clean TiN(100), surface Ti atom (bonded to 5 N, and to O of the adsorbate; 0.5 Å above the adsorbate-free surface's top heavy atom) beside adsorbed atomic O, coverage 0.86 per nm² by r²SCAN+rVV10 (remark: a bond of the surface opens) -> smallest bonded Ti–N distance 2.19 Å, maximum Ti–N bond length 2.64 Å, d(Ti–O_ads) 1.64 Å